First-principles data

[MS-B86bl] Mg4Rh8Al3Si (No. 221) (remark: doubtful: it includes the strain energy of another functional's geometry): energy of mixing from MgRh2Si and MgRh2Al in the Fm-3m structure = -27.34 meV/atom
[HSE06] La2Ni3IrSn4 (No. 21), Pb on the Sn site (PbSn) (site 2 of 3), 1 in every 12 substituted: substitution energy = 0.74 eV
[HSE06] Ti3TaC2N2 (R-3m), neutral Ti vacancy (next to 6 N), 32-atom cell: density of states within about 0.4 eV of the Fermi level = 0.221 states/eV per atom
[PBEsol] Ti4AgAl5 (110) (No. 123), 8.0 Å slab: density of states within about 0.2 eV of the Fermi level = 0.888 states/eV per atom
[PET-OMat-S (machine-learned potential)] Ir2Co4Pt (No. 44): lowest optical phonon at the zone centre (negative if imaginary) = 70.14 cm⁻¹
[LAK] Ge2O3, neutral Ge vacancy (VGe) (3-fold site) in a sheet, 30-atom host supercell: theoretical widest gap near the Fermi level = 4.267 eV, theoretical gap between filled and empty levels = 4.267 eV
[PBEsol] HfSHBr (No. 160), two-dimensional (2D) nanosheet, N = 2 layers (remark: doubtful): electron affinity = 5.79 eV
[r2SCAN] RhPtGe (No. 216): formation energy = -0.51 eV/atom
[r²SCAN+D3(BJ)] VSe2 (P63/mmc), neutral V vacancy (site 1 of 2), 36-atom cell: mean outward shift of the defect site's first shell of neighbours = -0.092 Å, largest shift of a host atom = 0.190 Å
[HSE06] Sc6PtCu5 (Cmmm), (010) surface, 20.5 Å film (remark: doubtful: it includes the strain energy of another functional's geometry): surface energy = 1.41 J/m2
[rev-vdW-DF2] HgSb2 (No. 164): density of states within about 0.4 eV of the Fermi level = 0.353 states/eV per atom
[HSE06] antifluorite Mg2Ge (No. 225): theoretical widest gap near the Fermi level = 0.513 eV, theoretical gap between filled and empty levels = 0.513 eV [expt.: band gap 0.57 eV (CaF2 type, indirect, optical)]
[HSE03] Nb2V2C3 (C2/m), (001) surface, 5.0 Å film (remark: doubtful: it includes the strain energy of another functional's geometry): surface energy = 2.43 J/m2
[PBEsol] CoNi4 (No. 87) (remark: without LO-TO splitting): highest zone-center phonon = 276 cm-1
[SevenNet-l3i5 (machine-learned potential)] AuCuSi2 (P2/m), neutral Au-on-Si antisite, 32-atom cell, from the pure elements: formation energy = 0.11 eV
[r²SCAN+D3(BJ)-ATM] AgCuHgSiSe4 (No. 82), Cd on the Hg site (CdHg), 1 in every 4 substituted: substitution energy = -0.94 eV
[PBEsol+DMFT] ordered Hf0.5Ti0.5MoN2 (No. 12): largest lasting moment of a d shell in the paramagnet = 0.125 μB, largest instantaneous moment of a d shell = 1.664 μB
[HSE06] RbCu2Br3 (No. 63), S on the Br site (SBr) (4-fold site), 1 in every 12 substituted: substitution energy = 0.99 eV
[PBEsol] Ge9C (No. 160), Ga on the Ge site (GaGe) (site 8 of 9), 1 in every 36 substituted: substitution energy = 0.20 eV
[BEEF-vdW] ordered Mg0.25Zn0.75Cu (No. 123), neutral Zn vacancy (VZn) (site 3 of 3), relative to the pure elements, supercell of 32 atoms (remark: doubtful: it includes the strain energy of another functional's geometry): formation energy = 0.78 eV
[MACE-MPA-0 (machine-learned potential)] SrPtGa3 (100) (No. 63), 9.4 Å slab: surface energy = 0.93 J/m2
[PBEsol] Rb2OsF6 (No. 225): density of states within about 0.4 eV of the Fermi level = 0.465 states/eV per atom, spin polarisation near the Fermi level = -99.62 %, largest spin moment on one atom = 1.137 μB
[LDA] Ir2Ni4GaSi (No. 115), Sn on the Si site (SnSi), 1 in every 4 substituted: density of states within about 0.4 eV of the Fermi level = 1.159 states/eV per atom, spin polarisation near the Fermi level = -10.03 %, net spin moment of the cell = 3.358 μB, largest spin moment on one atom = 0.284 μB
[LDA] Rb2NbCl6 (Fm-3m), neutral He interstitial, 36-atom cell: density of states within about 0.4 eV of the Fermi level = 0.762 states/eV per atom